First-principles data

With LAK, we obtain for Cd3Mg4S4Se3 in R3m (remark: doubtful: the differences between the cells may be largely numerical noise or rounding) a conduction-band effective mass of 0.24 mₑ.
Calculations on Si in I-43m (at 0.5 GPa) with SCC-DFTB (tight binding) (remark: doubtful) yield a conduction-band effective mass of 0.65 mₑ. Experiment gives Si (phase not stated) at ambient pressure an electron mass of 0.19 m_e (light electrons (smaller of two masses)).